DFT-PBEsol gives the band of the bend of OH bonded to Hf and two La (the 4th highest in wavenumber of 4 such; one mode per cell) at the reacting site before the step O-HfCl3* + H2O → O-HfCl2(OH)* + HCl (earlier: HfCl4 binds at O-H and loses Cl as HCl) on hydroxylated h-La₂O₃(0001) (10.0 OH nm⁻²) (simulation cell of 1.2 nm²) (remark: not checked against measurements; one of several forms of this termination; less sure, as it couples to atoms that were held; rough, from few k-points) an IIR per cell (in-plane, x + y) of 120 km/mol.
DFT-r2SCAN gives F-43m AlSb containing 5.4×10²⁰ cm⁻³ of O_Sb defects (3.12% of Sb sites) (neutral dopants repeated periodically, r2SCAN-rVV10 lattice constants of the undoped host, site symmetry 3m, SOC neglected) (remark: not checked against measurements) a L-valley energy relative to the conduction band minimum in the undoped host of 0.229 eV, a doping-induced shift of the L valley relative to the conduction band edge of 0.058 eV and a CBM-referenced Gamma-valley energy of the dopant-free host of 0.626 eV.